Computed values

compound & system & theory & remark & polycrystalline bulk modulus in the Hill approximation [GPa] & isotropic aggregate shear modulus, (GV + GR)/2 [GPa] \\
\hline
polar orthorhombic (Pca21) Hf0.5Zr0.5O2 with Ga on 12.5% of the cation sites and compensating vacancies on 3.12% of the O sites & σ = 0, single SQS configuration, Hf14Zr14Ga4O62 & LDA & not checked against measurements & 201 & 85 \\
Lu/Ta co-doped tetragonal ZrO2 (P42/nmc) with 12.5% Lu and 12.5% Ta on the cation sites & σ = 0, single SQS configuration, Zr24Lu4Ta4O64 & r²SCAN+rVV10 & not checked against measurements & 195 & 69 \\